1. B20 AlPd, compare: mixture: LDA against the same mixture LDA decomposition energy (compound minus competing-phase mixture) -99 meV/atom
2. Ta2CN (space group R-3m), compare: mixture: LDA against the same mixture LDA decomposition energy (compound minus competing-phase mixture) 96 meV/atom
3. K3ON3 (space group P4/mbm), compare: mixture: LDA against the same mixture LDA decomposition energy (compound minus competing-phase mixture) 45 meV/atom
4. Zn2Si2BN5 (space group P21), compare: mixture: LDA against the same mixture LDA decomposition energy (compound minus competing-phase mixture) 109 meV/atom
5. LuZrNS2 (space group P21/c), compare: mixture: LDA against the same mixture LDA decomposition energy (compound minus competing-phase mixture) 64 meV/atom
6. InMgSc (space group P3m1), compare: mixture: LDA against the same mixture LDA decomposition energy (compound minus competing-phase mixture) 38 meV/atom
7. Ca(ClO4)2 (space group Fddd), compare: mixture: LDA against the same mixture LDA decomposition energy (compound minus competing-phase mixture) -26 meV/atom
8. Fe2YB2 (space group I4/mmm), compare: mixture: LDA against the same mixture LDA decomposition energy (compound minus competing-phase mixture) -78 meV/atom
9. NiTa2Si2 (space group Immm), compare: mixture: LDA against the same mixture LDA decomposition energy (compound minus competing-phase mixture) -21 meV/atom
10. InPtY (space group P-62m), compare: mixture: LDA against the same mixture LDA decomposition energy (compound minus competing-phase mixture) -77 meV/atom
11. Cu3LiO4 (space group Pm-3n), compare: mixture: LDA against the same mixture LDA decomposition energy (compound minus competing-phase mixture) 3 meV/atom
12. SrBe2CrN4 (space group P31c), compare: mixture: LDA against the same mixture LDA decomposition energy (compound minus competing-phase mixture) 37 meV/atom
13. Ni4KSb2 (space group R-3m), compare: mixture: LDA against the same mixture LDA decomposition energy (compound minus competing-phase mixture) -30 meV/atom
14. CdLi2Cl4 (space group P21/m), compare: mixture: LDA against the same mixture LDA decomposition energy (compound minus competing-phase mixture) 49 meV/atom
15. CaNaSbO4 (space group P2/m), compare: mixture: LDA against the same mixture LDA decomposition energy (compound minus competing-phase mixture) 4 meV/atom
16. Gd(OH)3·H2O (space group P21), compare: mixture: LDA against the same mixture LDA decomposition energy (compound minus competing-phase mixture) 10 meV/atom
17. LiScZrO4 (space group Pmc21), compare: mixture: LDA against the same mixture LDA decomposition energy (compound minus competing-phase mixture) 62 meV/atom
18. Zn3OsHo4 (space group Im-3m), compare: mixture: LDA against the same mixture LDA decomposition energy (compound minus competing-phase mixture) 25 meV/atom
19. BePO3F (space group R3), compare: mixture: LDA against the same mixture LDA decomposition energy (compound minus competing-phase mixture) 39 meV/atom
20. MnBaON (space group P4/nmm), compare: mixture: LDA against the same mixture LDA decomposition energy (compound minus competing-phase mixture) 41 meV/atom
21. CrOCl (space group Pmmn), compare: mixture: LDA against the same mixture LDA decomposition energy (compound minus competing-phase mixture) 71 meV/atom
22. PbKF3 (space group R3c), compare: mixture: LDA against the same mixture LDA decomposition energy (compound minus competing-phase mixture) 19 meV/atom
23. BiCuSr (space group P63/mmc), compare: mixture: LDA against the same mixture LDA decomposition energy (compound minus competing-phase mixture) 38 meV/atom